Computed values

At the r2SCAN molecular dynamics level, the recoil ejection of F from the surface of slab of Si(100)-(2×1) with the dimer atoms capped by one OH each along one side of the row and one H each along the other, and 3.4 OH per nm² subsequently exchanged for F (T = 0 K, cell area A = 1.18 nm², E_recoil = 6.816 eV, outward and ⊥ surface, outermost F bound to 1 surface Si, single trajectory) shows a vertical rise Δz of F at 6.76 fs of 0.53 Å, a vertical rise Δz of F at 14.86 fs of 1.06 Å, a vertical rise Δz of F at 23.86 fs of 1.53 Å, a vertical rise Δz of F at 35.86 fs of 2.03 Å, a vertical rise Δz of F at 50.86 fs of 2.53 Å and a vertical rise Δz of F at 67.36 fs of 3.00 Å.

At the HSE06 ΔSCF on r2SCAN+rVV10 geometries level, a surface Ti atom (bonded to 4 O, and to S of the adsorbate; 1.5 Å below the adsorbate-free surface's top heavy atom) beside the adsorbed product of the step OH* + EtSH → SEt* + H2O on hydroxylated anatase TiO2(001) slab with 4.7 terminally bound OH per nm² of surface (at a coverage of 0.78/nm²) (remark: its lab check passed, but had no case like this; the real surface's full reconstruction is left out; its calibration, in a metal, may not carry over; the product may have lower forms; less sure for a transition metal in a compound) shows a binding energy Eb of the titanium 2p3/2 level with respect to the vacuum level of the surface without adsorbates (calibrated to one measured line) of 462.95 eV.

According to r2SCAN+rVV10, (Ge, Ti) co-doped monoclinic Hf0.5Zr0.5O2 (P21/c) with 3.12% Ge and 3.12% Ti on the cation sites (fully relaxed Hf15Zr15GeTiO64 supercell, one special quasi-random structure) has a density (ρ) of 7.824 g/cm3 and an ω_eff of the polar phonons of 342 1/cm.

At the rev-vdW-DF2//r2SCAN+rVV10 level, the reaction [C5H4N]* + Ru(EtCp)2 → EtCp* + [C5H4N]Ru(EtCp)* (Ru(EtCp)2 = bis(ethylcyclopentadienyl)ruthenium) at a full inhibitor layer of pyridine (bound by pyridine → C5H4N* + ½ H2; 4.7 per nm²), less one molecule per cell, on bare W(110) (1.48 nm² cell) (remark: not checked against measurements; from a constrained structure, not a true saddle) shows a transition-state level, with the zero of energy at the separated reactants of 2.68 eV and a transition-state energy relative to the adsorbed state of 3.77 eV.

According to HSE06-D3(BJ)//r2SCAN+rVV10, the reaction N-H* + MoOF4 → N-MoOF3* + HF at a full inhibitor layer of acetylacetone (enol) (bound by Hacac + NH2* → C5H7O2* + NH3; 3.4 per nm²), less one molecule per cell, on non-crystalline Si3N4 with 4.3 surface NH2 and 4.3 surface NH per square nanometer (1.16 nm² surface unit cell) (remark: not checked against measurements; its edge-sharing tetrahedra may be unusually reactive; one patch of a glass that a learned potential made; the slab has a lower form) has a transition-state level, with the zero of energy at the separated reactants of 0.68 eV, a transition-state energy relative to the adsorbed state of 1.82 eV, a change in transition-state energy due to the inhibitor (inhibited − uninhibited, most favorable site on each) of 1.53 eV and a reaction energy including product desorption, relative to the separated reactants of -0.17 eV.

According to r2SCAN+rVV10, one V atom on free-standing monolayer 1H-MoS2 with two S vacancies, one in each face and as close as they can be (remark: not checked against measurements) has an energy barrier for passing through the monolayer from the landing site of 2.68 eV.

According to r2SCAN+rVV10, rocksalt-structured AlN with substitutional Y at a cation fraction of 4.17% (fully relaxed Al46Y2N48 supercell, one special quasi-random structure) has a mean Bader charge on Al atoms of 2.54 e, a mean Bader charge on Y atoms of 1.96 e and a mean Bader charge on N atoms of -2.52 e.

According to ωB97M-V//PBE0-D3(BJ), gaseous [VCl4]2 (remark: spin-contaminated; a ground state's spin is unsure) has an energy of the triplet relative to the singlet of 0.0 kJ mol⁻¹.